DFT results

| Compound | Symmetry | Method | Result |
|---|---|---|---|
| GaAl4As3Bi2 | R3m | PET-OMAD-S (machine-learned potential) | Voigt–Reuss–Hill shear modulus 26.24 GPa; polycrystalline Young's modulus (Hill) 67.49 GPa; C11 89.33 GPa; C12 34.01 GPa; C13 30.50 GPa; C33 105.1 GPa |
| CsCdBiCl6 | P312 | PET-OMAD-S (machine-learned potential) | Voigt–Reuss–Hill shear modulus 4.63 GPa; polycrystalline Young's modulus (Hill) 12.42 GPa; C11 25.24 GPa; C12 14.35 GPa; C13 9.89 GPa; C33 11.90 GPa |
| Cs2SrZnBr6 | Fm-3m | AM05+U | Voigt–Reuss–Hill shear modulus 9.76 GPa; polycrystalline Young's modulus (Hill) 25.59 GPa; C11 37.00 GPa; C12 15.31 GPa; C44 9.10 GPa |
| V2W2CN | I-4m2 | SevenNet-l3i5 (machine-learned potential) | Voigt–Reuss–Hill shear modulus 71.66 GPa; polycrystalline Young's modulus (Hill) 197.3 GPa; C11 524.4 GPa; C12 213.0 GPa; C13 213.8 GPa; C33 254.4 GPa |
| W2TiCuAl8 | P312 | MACE-MPA-0 (machine-learned potential) | Voigt–Reuss–Hill shear modulus 61.16 GPa; polycrystalline Young's modulus (Hill) 160.2 GPa; C11 206.1 GPa; C12 111.5 GPa; C13 93.84 GPa; C33 251.1 GPa |
| ZrAuGa2 | P4/mmm | PBEsol | Voigt–Reuss–Hill shear modulus 55.63 GPa; polycrystalline Young's modulus (Hill) 146.0 GPa; C11 189.2 GPa; C12 112.9 GPa; C13 93.63 GPa; C33 190.7 GPa |
| ordered NaAlS0.5Te0.5Se | C2 | PET-MAD-S 1.6 (machine-learned potential) | Voigt–Reuss–Hill shear modulus 10.17 GPa; polycrystalline Young's modulus (Hill) 27.40 GPa; Poisson's ratio (Hill) 0.347; longitudinal acoustic velocity (polycrystalline average) 3.672 km/s; isotropic aggregate VS 1.777 km/s; Debye characteristic temperature from elastic data 198.4 K |
| Hf4InPtN2 | P-6m2 | PET-OMat-S (machine-learned potential) | Voigt–Reuss–Hill shear modulus 76.89 GPa; polycrystalline Young's modulus (Hill) 198.8 GPa; C11 248.5 GPa; C12 106.6 GPa; C13 116.1 GPa; C33 262.5 GPa |
| In5P2Sb3 | I-4m2 | PET-OMat-S+D3(BJ) (machine-learned potential) | Voigt–Reuss–Hill shear modulus 22.92 GPa; polycrystalline Young's modulus (Hill) 59.48 GPa; C11 87.47 GPa; C12 22.13 GPa; C13 38.29 GPa; C33 67.87 GPa |
| Sc2NiBi | Amm2 | PET-OMat-S (machine-learned potential) | Voigt–Reuss–Hill shear modulus 38.00 GPa; polycrystalline Young's modulus (Hill) 98.19 GPa; Poisson's ratio (Hill) 0.292; longitudinal acoustic velocity (polycrystalline average) 4.314 km/s; isotropic aggregate VS 2.338 km/s; Debye characteristic temperature from elastic data 280.0 K |
| CdSiP2 | I-42d | r2SCAN | Voigt–Reuss–Hill shear modulus 43.02 GPa; polycrystalline Young's modulus (Hill) 110.2 GPa; C11 127.9 GPa; C12 58.93 GPa; C13 67.18 GPa; C33 110.4 GPa |
| Ba2AlAu | P3m1 | MACE-MPA-0 (machine-learned potential) | Voigt–Reuss–Hill shear modulus 5.65 GPa; polycrystalline Young's modulus (Hill) 14.61 GPa; C11 23.56 GPa; C12 10.03 GPa; C13 3.53 GPa; C33 24.83 GPa |
| ScVF6 | Fm-3m | PET-OMat-S (machine-learned potential) | Voigt–Reuss–Hill shear modulus 42.67 GPa; polycrystalline Young's modulus (Hill) 111.5 GPa; ω_max(Γ) of the simulation cell 636.4 cm^-1; Poisson's ratio (Hill) 0.307; longitudinal acoustic velocity (polycrystalline average) 7.510 km/s; isotropic aggregate VS 3.966 km/s |
| lithium barium orthosilicate (Li2BaSiO4) | I-42m | PBEsol | Voigt–Reuss–Hill shear modulus 36.58 GPa; polycrystalline Young's modulus (Hill) 96.62 GPa; C11 143.8 GPa; C12 76.32 GPa; C13 59.90 GPa |
| CaRhCu4 | F-43m | PET-MAD-S 1.6 (machine-learned potential) | Voigt–Reuss–Hill shear modulus 53.31 GPa; polycrystalline Young's modulus (Hill) 138.3 GPa; C11 175.6 GPa; C12 82.32 GPa; C44 58.28 GPa; Poisson's ratio (Hill) 0.297 |
| V4Cr | R-3m | MACE-MPA-0 (machine-learned potential) | Voigt–Reuss–Hill shear modulus 52.36 GPa; polycrystalline Young's modulus (Hill) 145.5 GPa; C11 282.4 GPa; C12 175.1 GPa; C13 195.0 GPa; C33 278.5 GPa |
| NaAgS | P63/mmc | PBEsol | Voigt–Reuss–Hill shear modulus 13.78 GPa; polycrystalline Young's modulus (Hill) 37.19 GPa; C11 103.5 GPa; C12 81.11 GPa; C13 21.00 GPa; C33 29.46 GPa |
| Ti4GaSi | I422 | MACE-MPA-0 (machine-learned potential) | Voigt–Reuss–Hill shear modulus 55.68 GPa; polycrystalline Young's modulus (Hill) 147.9 GPa; C11 213.1 GPa; C12 133.3 GPa; C13 99.64 GPa; C33 202.3 GPa |
| Nb4CN | P-3m1 | SevenNet-l3i5 (machine-learned potential) | Voigt–Reuss–Hill shear modulus 81.81 GPa; polycrystalline Young's modulus (Hill) 218.3 GPa; C11 321.7 GPa; C12 120.0 GPa; C13 183.7 GPa; C33 399.4 GPa |
| V4Ni | C2/m | MACE-MPA-0 (machine-learned potential) | Voigt–Reuss–Hill shear modulus 61.47 GPa; polycrystalline Young's modulus (Hill) 166.0 GPa; Poisson's ratio (Hill) 0.350; longitudinal acoustic velocity (polycrystalline average) 6.267 km/s; isotropic aggregate VS 3.009 km/s; Debye characteristic temperature from elastic data 430.2 K |
| Cd2SnSe2S2 | Fmm2 | PET-OMat-S (machine-learned potential) | Voigt–Reuss–Hill shear modulus 13.13 GPa; polycrystalline Young's modulus (Hill) 33.35 GPa; ω_max(Γ) of the simulation cell 319.1 cm^-1; excess enthalpy over a mechanical mixture of I-42m Cd2SnSe4 and I-42m Cd2SnS4 1.077 meV/atom; Poisson's ratio (Hill) 0.270; longitudinal acoustic velocity (polycrystalline average) 3.023 km/s |
| Sn4PbGeS2Te4 | Cm | r2SCAN | Voigt–Reuss–Hill shear modulus 16.95 GPa; polycrystalline Young's modulus (Hill) 42.21 GPa; ω_max(Γ) of the simulation cell 253.2 cm^-1; Poisson's ratio (Hill) 0.245; longitudinal acoustic velocity (polycrystalline average) 2.876 km/s; isotropic aggregate VS 1.670 km/s |
| AuAg3In2 | Pm | SevenNet-l3i5 (machine-learned potential) | Voigt–Reuss–Hill shear modulus 6.09 GPa; polycrystalline Young's modulus (Hill) 17.75 GPa; Poisson's ratio (Hill) 0.457; longitudinal acoustic velocity (polycrystalline average) 2.730 km/s; isotropic aggregate VS 0.766 km/s; Debye characteristic temperature from elastic data 95.82 K |
| MgCdZnO3 | P3m1 | MACE-MPA-0 (machine-learned potential) | Voigt–Reuss–Hill shear modulus 31.10 GPa; polycrystalline Young's modulus (Hill) 84.79 GPa; C11 153.0 GPa; C12 72.84 GPa; C13 71.68 GPa; C33 196.2 GPa |